DFT results

BaPdC2O6 in R-3m by r2SCAN -> D(E) averaged from about 0.2 eV below to about 0.2 eV above EF 0.240 states/eV per atom
Si₂Te₃ in P3̄1m, #162 by TM -> D(E) averaged from about 0.2 eV below to about 0.2 eV above EF 0.366 states/eV per atom
Ba₂IrPtIn₄ in Amm2, #38, +1% uniaxial deformation along [010] by r2SCAN (remark: doubtful) -> D(E) averaged from about 0.2 eV below to about 0.2 eV above EF 0.383 states/eV per atom
La3ZrIr2Rh2 in P4mm by vdW-DF-C09 -> D(E) averaged from about 0.2 eV below to about 0.2 eV above EF 0.611 states/eV per atom
Sc₂AsTe in R3̄m, #166, +3% [112̄0] uniaxial strain, lateral dimensions fixed by LDA -> D(E) averaged from about 0.2 eV below to about 0.2 eV above EF 0.473 states/eV per atom, average vF 4.618 10⁵ m/s, energy relative to the unstrained structure 8.897 meV/atom, longitudinal stress in uniaxial tension (+) or compression (−) 4.233 GPa
MoNi₃ in P6₃/mmc, #194 by LDA -> D(E) averaged from about 0.2 eV below to about 0.2 eV above EF 1.057 states/eV per atom
IrNi₅ in P6̄2m, #189 by r2SCAN -> D(E) averaged from about 0.2 eV below to about 0.2 eV above EF 1.210 states/eV per atom, spin polarization near the Fermi level -73.39 %, highest spin moment of any atom 0.856 μ_B
VPt₄Si₅ in P3m1, #156 by mBEEF -> D(E) averaged from about 0.2 eV below to about 0.2 eV above EF 0.342 states/eV per atom
Ti₅Se₄ in I4/m, #87 by HSE06 -> D(E) averaged from about 0.2 eV below to about 0.2 eV above EF 0.530 states/eV per atom
WTa2S4Se2 in P-6m2, -1.5% biaxial strain in the (0001) plane by r2SCAN-L -> D(E) averaged from about 0.2 eV below to about 0.2 eV above EF 0.578 states/eV per atom
Ti₂NbCu₆ in P6/mmm, #191 by SCAN+rVV10 -> D(E) averaged from about 0.2 eV below to about 0.2 eV above EF 0.473 states/eV per atom
NiAg₈ in I4/mmm, #139 by PBEsol -> D(E) averaged from about 0.2 eV below to about 0.2 eV above EF 0.328 states/eV per atom
Pb₂FeMoO₆ in Fm3̄m, #225 by PBEsol -> D(E) averaged from about 0.2 eV below to about 0.2 eV above EF 0.193 states/eV per atom, spin polarization near the Fermi level -99.29 %, highest spin moment of any atom 3.706 μ_B
TaW₄Mo₄ in I4/mmm, #139 by r2SCAN+rVV10 -> D(E) averaged from about 0.2 eV below to about 0.2 eV above EF 0.442 states/eV per atom
NbAg2 in P6/mmm, on the lattice of NbCu2 by r2SCAN -> D(E) averaged from about 0.2 eV below to about 0.2 eV above EF 0.233 states/eV per atom, average vF 7.464 10⁵ m/s, arithmetic mean of the Voigt and Reuss shear moduli 151.1 GPa, VRH-averaged elastic modulus E 405.1 GPa, elastic constant C11 712.0 GPa, elastic constant C12 357.3 GPa
3R-NbS₂ in R3m, #160 by GFN1-xTB (tight binding) (remark: doubtful: it relaxed to a cell whose proportions differ from the given one's by over 8%) -> D(E) averaged from about 0.2 eV below to about 0.2 eV above EF 1.400 states/eV per atom, average vF 1.161 10⁵ m/s